Simulation summary

We ran DFT (r2SCAN) on Ti4AgCu3Al4 [Amm2] and found that its lattice constant a is 8.141 Å, its lattice constant b is 5.098 Å and its lattice constant c is 8.713 Å. When a palladium atom occupying a nickel lattice site in NiSnSb [Pmn21] (1/8 substitution) is calculated with DFT (r2SCAN), the lattice constant a is 3.429 Å, the lattice constant b is 5.644 Å, the lattice constant c is 6.514 Å, the mean distance from the doped site to its 6 nearest neighbours is 2.673 Å and the change in volume per atom is 1.014 %.